Computed values

formula; case; method; maximum C-Cr-N angle [°]
gaseous Cr(CO)5(N2)⁺; doublet, cation of: pentacarbonyl(dinitrogen)chromium; ωB97X-D3(BJ); 180